First-principles data

DFT (PBEsol) gives Sr2RhZn in P21/m a density of states within about 0.2 eV of the Fermi energy of 0.459 states/eV per atom.
SCAN+rVV10 gives Nb₃V₃Fe₂ in Fmmm (75% unlike-species pairs, Fmmm ordering) a density of states within about 0.2 eV of the Fermi energy of 0.589 states/eV per atom.
SG4 gives Hf3Ti3CoSeS in P-6 a density of states within about 0.2 eV of the Fermi energy of 0.613 states/eV per atom.
DFT (r2SCAN) predicts that In2NbBr6 in C2/m has a density of states within about 0.2 eV of the Fermi energy of 1.045 states/eV per atom.
hybrid DFT (HSE06) predicts that Ba₂ScBiN₆ in P4/mmm (+0.8% [110] uniaxial strain) has a density of states within about 0.2 eV of the Fermi energy of 0.788 states/eV per atom, a total energy per atom referenced to zero strain of -0.634 meV/atom and a longitudinal stress in uniaxial tension (+) or compression (−) of -0.937 GPa.
r2SCAN+rVV10 gives LaNiAl in C2/m (+1.12% shear strain between [010] and [100]) a density of states within about 0.2 eV of the Fermi energy of 0.446 states/eV per atom, a total energy per atom referenced to zero strain of 0.452 meV/atom and a stress in shear of 0.627 GPa.
SOGGA11 gives tantalum arsenide in Fm3̄m a density of states within about 0.2 eV of the Fermi energy of 0.826 states/eV per atom, a Fermi-surface average of vF of 6.109 10⁵ m/s, a Hill-averaged shear modulus GH of 53.79 GPa, a Young's modulus (Voigt–Reuss–Hill average) of 144.5 GPa, a single-crystal elastic constant C11 of 347.2 GPa and a single-crystal elastic constant C12 of 56.26 GPa.
DFT (r2SCAN) predicts that MgCuZn₂O₄ in I4̄2m (at a pressure of 2 GPa) has a density of states within about 0.2 eV of the Fermi energy of 0.598 states/eV per atom, a spin polarisation in the vicinity of the Fermi level of -99.91 % and a maximum local spin moment of 0.602 μ_B.